Calculated properties

| Crystal | Symmetry | Functional | Remark | Onset of direct absorption at 1 per μm [eV] | Calculated onset above band gap [eV] | Onset of direct absorption at 10 per μm [eV] | Direct absorption at 589 nm [per μm] | Efficiency of an ideal solar cell 0.5 μm thick by direct absorption [%] |
|---|---|---|---|---|---|---|---|---|
| CsMgUBr6 | P-31c | r²SCAN+U shifted to the HSE06 gap | - | 3.01 | 0.00 | 3.59 | 0.00 | 4.0 |
| BaAlBrCl4 | C2/m | r²SCAN+rVV10 shifted to the HSE06 gap | - | 5.69 | 0.32 | 6.16 | 0.00 | 0.0 |
| C6H6CuN2O4 | C2/c | r²SCAN+rVV10 shifted to the HSE06 gap | - | 3.80 | 0.07 | 3.89 | 0.00 | 0.3 |
| RbZnIF2 | Cmcm | r²SCAN+rVV10 shifted to the HSE06 gap | - | 4.52 | 0.18 | 6.05 | 0.00 | 0.0 |
| Na2SrF4 | I41/amd | r²SCAN shifted to the HSE06 gap | - | 8.43 | 0.03 | 9.32 | 0.00 | 0.0 |
| CaZnSiO4·H2O | Cc | r²SCAN shifted to the HSE06 gap | - | 6.14 | 0.53 | 6.64 | 0.00 | 0.0 |
| FrOsF6 | R-3 | r²SCAN shifted to the HSE06 gap | - | 3.82 | 0.00 | 6.57 | 0.00 | 0.1 |
| RbNa2NpCl6 | R3 | r²SCAN+rVV10 shifted to the HSE06 gap | - | 5.18 | 1.33 | 5.30 | 0.00 | 0.0 |
| CsPb(BF4)Cl2 | P-4m2 | r²SCAN shifted to the HSE06 gap | - | 4.61 | 0.16 | 4.62 | 0.00 | 0.0 |
| linarite (PbCu(SO4)(OH)2) | - | r²SCAN+rVV10 shifted to the HSE06 gap | - | 5.47 | 1.62 | 7.12 | 0.00 | 0.0 |
| ErAcNpO6 | P-31c | r²SCAN shifted to the HSE06 gap | 4f levels left out | 3.98 | 0.04 | 4.92 | 0.00 | 0.0 |
| Gd3AmZr4O14 | R-3m | r²SCAN shifted to the HSE06 gap | - | 4.92 | 1.48 | 6.84 | 0.00 | 0.4 |